Simulation summary

Q: What does PBE0@PBE give for Sn3Ge2SiN8 (Pm, monoclinic) (-1% biaxial strain in the (001) plane)?
A: The calculated band gap is 3.1 eV.

Q: What does GW (G0W0 from LDA) give for tetragonal perovskite barium metatitanate?
A: The calculated band gap is 3.4 eV.
Experiment gives it a band gap of 3.3 eV (n-type).

Q: What does HSE06 give for GeGa2Te4 (I-4m2)?
A: The calculated band gap is 0.0 eV.

Q: What does HSE06 give for an isolated sheet of GeSe (germanium(II) selenide)?
A: The calculated band gap is 1.6 eV.

Q: What does PBE0@PBE give for GaAlB2N4 (Cm) (+3% uniaxial strain along [001])?
A: The calculated band gap is 5.6 eV.

Q: What does PBEsol give for KScZr2O6 (P4/mmm, tetragonal)?
A: The calculated band gap is 1.7 eV.

Task: estimate the PBEsol result for Al8C3Ge3 (C2/m, monoclinic) (on the lattice of Al8C3Si3).
Answer: calculated band gap 0.0 eV

Task: estimate the PBE result for an isolated sheet of HfSnSeS3 (+1.6% uniaxial strain in its plane, at right angles to a shortest lattice vector).
Answer: calculated band gap 0.3 eV

Q: What does HSE06@PBE give for Pb6SeTe5 (C2/m, monoclinic) (+1.2% biaxial strain in the (100) plane)?
A: The calculated band gap is 1.0 eV.

Task: estimate the HSE06 result for BaMnSbBi (I4/mmm, tetragonal) (remark: doubtful: the step to a band edge, which was taken from another method's bands, may not hold here).
Answer: calculated band gap 0.5 eV

Q: What does LAK give for SiGe5N8 (Pm)?
A: The calculated band gap is 3.2 eV.

Q: What does HSEsol give for Mg2CdZnO4 (Cm)?
A: The calculated band gap is 2.8 eV.

Task: estimate the PBE0@PBE result for HfGeO4 (hafnium germanate) (I4_1/a, tetragonal) (at 5 GPa).
Answer: calculated band gap 7.2 eV

Q: What does PBE give for wurtzite magnesium telluride (+2.4% biaxial strain in the (11-20) plane)?
A: The calculated band gap is 2.1 eV.
As measured, unstrained MgTe (β, wurtzite, P63mc) has a band gap of 3.49 eV (direct).

Task: estimate the GW (G0W0 from PBE) result for In2GaAlS6 (P-6m2, hexagonal) (at 1 GPa) (remark: doubtful: the step to a band edge, which was taken from another method's bands, may not hold here).
Answer: calculated band gap 1.0 eV

Q: What does PBE+D3(BJ) give for WVS4 (P-6m2, hexagonal) (+0.5% uniaxial strain along [1-100])?
A: The calculated band gap is 0.0 eV.